## Sc4IrZn2Ga (#166)
DFT (r2SCAN) results
Ga 4s orbital occupancy per atom: 1.3
occupied Ga 4s band centre relative to EF: -6.62 eV
Ga 4p orbital occupancy per atom: 3.0
occupied Ga 4p band centre relative to EF: -2.31 eV

## In9Sn2Bi (#123)
DFT (r2SCAN) results
Sn 5p orbital occupancy per atom: 2.3
occupied Sn 5p band centre relative to EF: -3.01 eV
Bi 6s orbital occupancy per atom: 1.8
occupied Bi 6s band centre relative to EF: -10.61 eV
Bi 6p orbital occupancy per atom: 3.0
occupied Bi 6p band centre relative to EF: -2.81 eV

## YbZn2(PO4)2 (P-1)
DFT (r2SCAN) results
Yb 5d orbital occupancy per atom: 0.8
occupied Yb 5d band centre relative to EF: -8.07 eV
Yb 4f orbital occupancy per atom: 13.8
occupied Yb 4f band centre relative to EF: -0.34 eV
Zn 3d orbital occupancy per atom: 9.9
occupied Zn 3d band centre relative to EF: -9.05 eV

## Cu2ZrSn2S5 (#12)
DFT (r2SCAN) results
Cu 3d orbital occupancy per atom: 9.7
centroid of the occupied Cu 3d PDOS (E_VBM = 0): -2.73 eV
Zr 4d orbital occupancy per atom: 2.7
Sn 5s orbital occupancy per atom: 1.9
centroid of the occupied Sn 5s PDOS (E_VBM = 0): -6.35 eV
Sn 5p orbital occupancy per atom: 1.5

## Mg2HfRh3 (#164)
DFT (r2SCAN) results
Hf 5d orbital occupancy per atom: 2.9
occupied Hf 5d band centre relative to EF: -3.04 eV
Rh 4d orbital occupancy per atom: 8.6
occupied Rh 4d band centre relative to EF: -2.45 eV

## Sc4Rh3Pd (#166)
DFT (r2SCAN) results
Sc 3d orbital occupancy per atom: 1.8
occupied Sc 3d band centre relative to EF: -2.70 eV
Rh 4d orbital occupancy per atom: 8.4
occupied Rh 4d band centre relative to EF: -2.91 eV
Pd 4d orbital occupancy per atom: 9.3
occupied Pd 4d band centre relative to EF: -3.95 eV

## Sc2MgTi (#123)
DFT (r2SCAN) results
Sc 3d orbital occupancy per atom: 2.0
occupied Sc 3d band centre relative to EF: -1.01 eV
Ti 3d orbital occupancy per atom: 2.9
occupied Ti 3d band centre relative to EF: -0.92 eV

## C16H10BrF3N2O (P-1)
r²SCAN+rVV10 results
C 2p orbital occupancy per atom: 2.6
centroid of the occupied C 2p PDOS (E_VBM = 0): -4.92 eV
H 1s orbital occupancy per atom: 0.7
centroid of the occupied H 1s PDOS (E_VBM = 0): -5.18 eV
O 2p orbital occupancy per atom: 4.6
centroid of the occupied O 2p PDOS (E_VBM = 0): -2.86 eV